Within PBEsol ΔSCF on r²SCAN geometries, an O atom occupying a N lattice site (ON) in h-boron nitride (at the measured lattice, charge +1, atom: B with 2 N at 1.41 Å and 1 O at 1.49 Å, 1.5 Å from the defect) (remark: such values missed their lab check, which had only other elements) is found to have an EB(B 1s) − EB(B 1s, perfect crystal) of 2.43 eV.
Within HSE06 ΔSCF on r²SCAN+rVV10 geometries, a B atom (bonded to 4 H, and to Si of the surface) of intact adsorbed BH3 on 2×1-reconstructed Si(100) slab with both atoms of every dimer singly H-terminated (adsorbed at a surface density of 0.85 × 10¹⁴ per cm²) (remark: not checked against measurements) is found to have a B 1s core-level shift with respect to B bound to 3 H atoms in gaseous BH3 of -4.89 eV.